Simulation summary

quartz (silicon(IV) oxide) (space group P3₂21), vacancy–fluorine complex (v_O–F_O), charge 0, spin 1/2, about C1 symmetry, nucleus: O with 2 Si at 1.62 to 1.65 Å, 1.65 Å from the atom with the most spin, the higher in isotropic coupling's size of 2 such
functional: DFT-HSE06
smallest-magnitude principal value of the ¹⁷O hyperfine tensor: -2.41 MHz
¹⁷O A-tensor eigenvalue of intermediate magnitude: -3.33 MHz
principal component of A(¹⁷O) with the largest absolute value: -30.8 MHz
core spin-polarisation contribution to A_iso(¹⁷O): 7.16 MHz

low-density a-InGaZnO₄ (ρ = 5.24 g/cm³), Zn atom (bonded to 4 O at 1.93 to 1.98 Å), quenched sample no. 8, free of defects
functional: r2SCAN with semicore states
remark: such values missed their lab check; a learned potential made the glass
⁶⁷Zn quadrupolar coupling constant C_Q: 22.9 MHz

clean (0001) facet of Ru, reaction HfCp(NMe2)3 → Hf(C5H5)(NMe2)2* + NMe2* (HfCp(NMe2)3 = (cyclopentadienyl)tris(dimethylamido)hafnium) at a full inhibitor layer of trimethoxy(propyl)silane (bound by Si(nPr)(OMe)3 → SiC6H15O3* + ½ H2; 1.9 per nm²), 1.57 nm² supercell
functional: optB88-vdW//r2SCAN+rVV10
remark: not checked against measurements; the inhibitors move aside, over an unknown barrier
transition-state level, with the zero of energy at the separated reactants: 1.90 eV
surface reaction barrier starting from the adsorbed state: 2.87 eV
transition-state energy difference between the inhibited and uninhibited surfaces (inhibited − uninhibited, each at its best site): 3.60 eV

hydroxylated monoclinic HfO2(-111), with 2.3 terminal OH and 2.3 bridging OH per nm², C atom (in C5HF6O2; bonded to H and 2 C) of reacted hexafluoroacetylacetone (enol) (split into C5HF6O2 (on Hf) and H (on O)), coverage 0.76 per nm²
functional: r2SCAN ΔSCF on r2SCAN+rVV10 geometries
remark: not checked against measurements; other products may be lower
C 1s core-level shift relative to C bonded to H and 2 C in gas-phase Hhfac: -1.67 eV
initial-state part of the C 1s shift (relative to C bonded to H and 2 C in gaseous Hhfac): -0.41 eV
final-state (screening) part of the C 1s shift (relative to C bonded to H and 2 C in gaseous Hhfac): -1.26 eV